First-principles data

* Cd4TeSe3 (space group Pmm2): phonons at Γ and the response to a field (r2SCAN+rVV10) ε$_{s}$ (AMSET input) 10.2, effective polar phonon energy 24 meV
* Li$_{3}$Zr$_{3}$TiNi$_{4}$In$_{3}$Pb (space group Cm, no. 8), temperature: 300, bands: hse06, carriers: electrons, doping: 19: phonons at Γ and the response to a field (r2SCAN) ε$_{s}$ (AMSET input) 32.5, effective polar phonon energy 28 meV
* LaNb$_{3}$S$_{6}$ (space group P6$_{3}$22, no. 182), temperature: 900, carriers: holes, doping: 19: phonons at Γ and the response to a field (r2SCAN+rVV10) ε$_{s}$ (AMSET input) 14.7, effective polar phonon energy 22 meV
* CaAg$_{2}$GeTe$_{4}$ (space group I-42m, no. 121), temperature: 900, bands: hse06, carriers: holes, doping: 19: phonons at Γ and the response to a field (r2SCAN) ε$_{s}$ (AMSET input) 10.9, effective polar phonon energy 19 meV
* In$_{2}$Se$_{3}$ (space group R3m, no. 160), temperature: 600, bands: hse06, carriers: holes, doping: 19: phonons at Γ and the response to a field (r2SCAN) ε$_{s}$ (AMSET input) 12.0, effective polar phonon energy 25 meV
* PbGeS$_{2}$ (space group P2$_{1}$/c, no. 14), temperature: 600, bands: hse06, carriers: electrons, doping: 19: phonons at Γ and the response to a field (r2SCAN+rVV10) ε$_{s}$ (AMSET input) 30.7, effective polar phonon energy 24 meV
* Ag$_{2}$ZnO$_{2}$ (space group C2/c, no. 15): phonons at Γ and the response to a field (r2SCAN) ε$_{s}$ (AMSET input) 7.5, effective polar phonon energy 48 meV
* CdTe$_{3}$ (space group C2/c, no. 15), temperature: 600, bands: hse06, carriers: holes, doping: 19: phonons at Γ and the response to a field (r2SCAN+rVV10) ε$_{s}$ (AMSET input) 118.5, effective polar phonon energy 11 meV
* wurtzite AlAs (space group P63mc), temperature: 300, bands: hse06, carriers: holes, doping: 19: phonons at Γ and the response to a field (r2SCAN) ε$_{s}$ (AMSET input) 10.2, effective polar phonon energy 49 meV
* La$_{6}$MoO$_{12}$ (space group R-3, no. 148): phonons at Γ and the response to a field (r2SCAN) ε$_{s}$ (AMSET input) 31.5, effective polar phonon energy 64 meV
* InAl$_{2}$Sb$_{3}$ (space group Cc, no. 9): phonons at Γ and the response to a field (r2SCAN+rVV10) ε$_{s}$ (AMSET input) 12.9, effective polar phonon energy 28 meV
* Lu$_{4}$C$_{3}$ (space group I-43d, no. 220), temperature: 600, bands: hse06, carriers: electrons, doping: 19: phonons at Γ and the response to a field (r2SCAN+rVV10) ε$_{s}$ (AMSET input) 60.6, effective polar phonon energy 41 meV
* ZnRh$_{2}$Se$_{4}$ (space group Fd-3m, no. 227), temperature: 600, carriers: electrons, doping: 19: phonons at Γ and the response to a field (r2SCAN+rVV10) ε$_{s}$ (AMSET input) 15.3, effective polar phonon energy 20 meV
* wurtzite GaSb (space group P63mc), temperature: 900, carriers: electrons, doping: 19: r²SCAN ε$_{s}$ (AMSET input) 15.4, effective polar phonon energy 29 meV, longitudinal elastic constant c$_{l}$ (input to AMSET) 99 GPa
* C (space group Immm, no. 71): phonons at Γ and the response to a field (r2SCAN+rVV10) ε$_{s}$ (AMSET input) 5.4, effective polar phonon energy 80 meV
* LaIn$_{3}$S$_{6}$ (space group P2$_{1}$/m, no. 11): phonons at Γ and the response to a field (r2SCAN) ε$_{s}$ (AMSET input) 20.9, effective polar phonon energy 31 meV